crystal; symmetry; system; functional; remark; bulk modulus K [GPa]; experiment
MnFe3Pt4; I4/mmm; -; PET-OMat-S (machine-learned potential); not the ground state; 174; -
In2TeSe; R3m; -; r2SCAN+D3(BJ); -; 24; -
Fe2Co4InAl; R-3m; -; MACE-MPA-0 (machine-learned potential); -; 190; -
Ga3PAsSb; Imm2; -; PET-OMat-S (machine-learned potential); -; 57; -
Ta; Im-3m; -; r2SCAN+D3(BJ); -; 208; bulk modulus 196.3 GPa
AlGaAs2; P4/mmm; -; PBE+D3; -; 80; -
Pt6GaPb; P4/mmm; -; PET-OMAD-S (machine-learned potential); -; 194; -
YScAs2; P4/mmm; -; DFT-PBEsol; -; 86; -
calcium tungstate; I4_1/amd; -; DFT-PBE; -; 70; CaWO4 (I41/a): bulk modulus 78 GPa
α-alumina; -; -; DFT-PBE; -; 230; bulk modulus 251 GPa (corundum, adiabatic)
TaIr3; Pm-3m; on the lattice of ZrIr3; DFT-PBE; -; 267; -
Cu2GaScO4; P-3m1; -; DFT-PBEsol; -; 154; -